First-principles data

formula	space group	functional	result
KTi₃Si₂O(PO₄)₆	P3̄1c, no. 163	r2SCAN+U	μ_0M_s 0.023 T; P(EF) 100 %
K₂TlCu₂Cl₆	C2/m, no. 12	r2SCAN+U+rVV10	μ_0M_s 0.037 T; P(EF) -100 %
Zr5Fe3	P4/mmm	r²SCAN	μ_0M_s 0.32 T; P(EF) -36 %
MgCr2Sb2(PO4)4	P-1	r2SCAN+U	μ_0M_s 0.27 T
TlCuAlF₆	C2, no. 5	r²SCAN	μ_0M_s 0.084 T
Y₃MgFe₈	R3m, no. 160	r²SCAN	μ_0M_s 0.99 T; P(EF) -61 %
RbNa₂UCl₆	R3, no. 146	r2SCAN+U	μ_0M_s 0.12 T
Hf₂MnFe	Fm3̄m, no. 225	r²SCAN	μ_0M_s 0.63 T; P(EF) -36 %
Cs₃Sr₂US₆	C2/m, no. 12	r2SCAN+rVV10	μ_0M_s 0.031 T
Fr₂RbYbF₆	Fm3̄m, no. 225	r²SCAN	μ_0M_s 0.052 T
LiCa₂NpSe₄	P2/m, no. 10	r2SCAN+rVV10	μ_0M_s 0.23 T
Ba₆UO₈	Fm3̄m, no. 225	r2SCAN+U	μ_0M_s 0.070 T; P(EF) 39 %
NbNiP₈	P3̄1c, no. 163	r²SCAN	μ_0M_s 0.048 T; P(EF) -16 %
Cs₃UI₂Cl₆	C2/m, no. 12	r2SCAN+U	μ_0M_s 0.022 T
MnAuTe₄	P2/m, no. 10	r2SCAN+rVV10	μ_0M_s 0.28 T; P(EF) 81 %
perovskite-type YRh₃B	-	r²SCAN	μ_0M_s 0.086 T; P(EF) 3 %
CrPd₁₄Te	P4/mmm, no. 123	r²SCAN	μ_0M_s 0.13 T; P(EF) 31 %
Sr₃Al₂ZrO₉	P3̄m1, no. 164	r²SCAN	μ_0M_s 0.13 T; P(EF) -84 %
RbCeScCl6	C2/c	r2SCAN+U	μ_0M_s 0.076 T
Ba₂MnRuO₆	C2/m, no. 12	r2SCAN+U	μ_0M_s 0.087 T
NaAg₂CuF₆	P2₁/c, no. 14	r2SCAN+U	μ_0M_s 0.18 T
Ce(H₂PO₂)₃·H₂O	P1̄, no. 2	r2SCAN+rVV10	μ_0M_s 0.055 T
AlV₄Te₈	F4̄3m, no. 216	r2SCAN+rVV10	μ_0M_s 0.24 T
Cu2MnGaS4	I-42m	r²SCAN	μ_0M_s 0.31 T; P(EF) 100 %